Computed values

We ran rVV10 on a two-dimensional (2D) nanosheet of BiSbSeTe₂ and found that its computed band gap is 0.75 eV.